{"formula": "Au2AlPbO4", "sg": "P-6m2", "case": "2 + 2 superlattice", "xc": "SevenNet-0 (machine-learned potential)", "formation energy [eV per atom]": -1.10}
{"formula": "tetragonal NbW", "sg": "P4/nmm, tetragonal", "case": "SL with (m, n) = (2, 2)", "xc": "MACE-MPA-0 (machine-learned potential)", "volume [Å³ per atom]": 17.1}